Simulation summary

At the r2SCAN level, Ca₃PtGa₃Ge₂ (No. 189) shows a shear modulus of 49.9 GPa, a Young's modulus of 121 GPa, a Poisson ratio of 0.22, a density of 6.14 g/cm³, a hydrostatic bulk modulus of 71.3 GPa and a universal anisotropy index of 0.28. At the r2SCAN level, Hf2FeGe (P21/m) shows a shear modulus of 63.0 GPa, a Young's modulus of 164 GPa, a Poisson ratio of 0.30, a density of 11.5 g/cm³, a hydrostatic bulk modulus of 137 GPa and a universal anisotropy index of 2.6.